First-principles data

(100)-oriented zircon-type GeO4Th surface; DFT-r2SCAN; ionization potential (IP): 7.3 eV
(001)-oriented alpha-O5SV surface; r²SCAN+U+rVV10; ionization potential (IP): 6.8 eV
(0001)-oriented trigonal H2ISc surface [P-3m1]; DFT-r2SCAN; ionization potential (IP): 4.3 eV
ScSbO3 [P-31c], (0001) surface; DFT-r2SCAN; ionization potential (IP): 5.6 eV
Hf2Zr4SiBr12 [P-1], (010) surface; r²SCAN+rVV10; ionization potential (IP): 3.5 eV
(11-20)-oriented rhombohedral As4Ga4SZn surface [R3m]; DFT-r2SCAN; ionization potential (IP): 5.3 eV
(100)-oriented triclinic AgBi2O10TaTe2 surface [P-1]; DFT-r2SCAN; ionization potential (IP): 5.2 eV
(101)-oriented tetragonal BBa2LuN2O2 surface [P4/mmm]; DFT-r2SCAN; ionization potential (IP): 2.7 eV
Ni2ThO4 [P4/nmm], (101) surface; r²SCAN+U; ionization potential (IP): 5.2 eV
(100)-oriented orthorhombic Be2CdS3 surface [Cmc2_1]; r²SCAN+rVV10; ionization potential (IP): 7.1 eV
Zn2ScTi2TaO10 [Pbcm], (102) surface; DFT-r2SCAN; ionization potential (IP): 6.8 eV
(001)-oriented monoclinic O7Rb2Ti2Zr surface [P2_1/m]; DFT-r2SCAN; ionization potential (IP): 3.4 eV
(0001)-oriented rhombohedral Mg3SiTe surface [R-3m]; r²SCAN+rVV10; ionization potential (IP): 5.2 eV
(001)-oriented triclinic Cl6TaTe2 surface [P-1]; r²SCAN+rVV10; ionization potential (IP): 7.3 eV
(021)-oriented monoclinic Ba2O7V2 surface [C2/m]; DFT-r2SCAN; ionization potential (IP): 7.1 eV
PbY2O5 [Pnma], (031) surface; DFT-r2SCAN; ionization potential (IP): 6.0 eV